First-principles data

Bi₁₂SnO₂₀ in I23, cubic
functional: DFT-r2SCAN
mass density: 9.06 g/cm³
E_hull (compound itself excluded from the hull): 16 meV/atom
energy of cohesion: 3.98 eV per atom

CsK₂In₂AlSe₆ in C2, monoclinic
functional: r²SCAN+rVV10
volume per atom: 30.9 A^3/atom

MgNb₄O₁₀ in P1, triclinic
functional: G0W0 with spin-orbit coupling
calculated VBM–CBM gap: 1.17 eV

NbMo2C2O2 in P-3m1
functional: DFT-r2SCAN
net magnetization: 0.00 μB per atom

In₆WO₁₂ in R-3, rhombohedral, zinc-on-indium substitution
functional: r²SCAN, against HSE06's band edges
donor ionization energy ΔED from the conduction band edge: 2.44 eV
acceptor transition level relative to the valence band maximum: 1.26 eV
depth of the defect's deepest level from the nearer band edge: 1.26 eV

Ta₄CN₃(10-10) surface in P6₃/mmc, hexagonal
functional: DFT-r2SCAN
surface energy: 2.82 J/m2

Ca4CuB3N6 in Im-3m
functional: r²SCAN+rVV10
mass density: 3.17 g/cm³
E_hull (compound itself excluded from the hull): 117 meV/atom
energy of cohesion: 5.48 eV per atom

Bi₂TeS₂ in R3m, rhombohedral
functional: DFT-HSE06
calculated VBM–CBM gap: 1.00 eV